Computed values

## Mn$_{10}$FeOs in P1
vdW-DF-cx results
DOS within ~0.4 eV of E$_{F}$: 1.289 states/eV per atom

## LaVN2 in P3121
DFT-HSE06 results
remark: doubtful: it includes the strain energy of another functional's geometry
formation energy from the elements: -1.3 eV/atom

## ScGaAl$_{2}$N$_{4}$ in Pm
optB88-vdW results
V/N: 12 Å³ per atom

## (11$\bar{2}$0)-oriented delafossite ScCuO$_{2}$ surface in R$\bar{3}$m, slab thickness = 4.8 Å
r²SCAN+D3(BJ)-ATM results
electron affinity (EA): 1.7 eV

## (1 0 0)-oriented ErSF surface in P4/nmm, slab thickness = 3.7 Å
sX-LDA results
remark: not the ground state
computed energy band gap: 3.8 eV

## Fe4Ir4Mn4AlGa3 in P-43m
DFT-PBEsol results
bulk elastic modulus: 192 GPa

## Sr$_{2}$Rh$_{2}$GeSi in P4mm
r²SCAN+rVV10 results
DOS within ~0.4 eV of E$_{F}$: 0.483 states/eV per atom

## (1 0 0)-oriented LaIrGeN surface in P4/nmm, slab thickness = 12.1 Å
vdW-DF3-opt2 results
electron work function: 3.5 eV

## VNi$_{2}$Al$_{3}$ in P4/mmm, $\mathrm{Vac_{Al}}$[0] defect (13-fold site), 24-atom supercell
DFT-r2SCAN results
DOS within ~0.4 eV of E$_{F}$: 0.588 states/eV per atom

## (1 0 0)-oriented BaAgBi surface in P4/nmm, slab thickness = 7.5 Å
DFT (LDA) results
ionisation energy: 3.3 eV

## pyrite-type palladium pernitride, $\mathrm{As_{N}}$ defect, 1 of 32 replaced
DFT-r2SCAN results
computed energy gap between occupied and unoccupied states: 0.000 eV

## K$_{3}$YCl$_{6}$ in R$\bar{3}$, $\mathrm{F_{Cl}}$ defect, 1 of 18 replaced
DFT (LDA) results
remark: doubtful: it includes the strain energy of another functional's geometry
energy of substitution: -2.0 eV

## PtSSe, $\mathrm{Sb_{Se}}$ defect (site 2 of 3) in a sheet, 1 of 9 replaced
r²SCAN+D3(BJ) results
remark: doubtful
electron work function: 5.5 eV

## (11$\bar{2}$0)-oriented Na$_{3}$LuCl$_{6}$ surface in R$\bar{3}$, slab thickness = 14.0 Å
DFT-HSE06 results
computed energy band gap: 6.0 eV

## GaAl$_{6}$P$_{2}$As$_{5}$ in Imm2, $\mathrm{V_{As}}$[0] defect (site 1 of 5), 28-atom cell, μ$_{i}$ = μ$_{i}$(pure element)
r²SCAN+SOC results
remark: doubtful: it includes the strain energy of another functional's geometry
formation energy E$_{f}$: 4.2 eV

## MnNi3Te3Se in R3m
DFT-PBEsol results
calculated density: 6.923 g cm⁻³
⟨d$_{NN}$⟩: 2.338 Å
lattice constant a: 7.762 Å
lattice parameter c: 9.555 Å
mean interatomic distance between selenium and its 4 nearest neighbouring atoms: 2.278 Å
mean interatomic distance between tellurium and its 4 nearest neighbouring atoms: 2.451 Å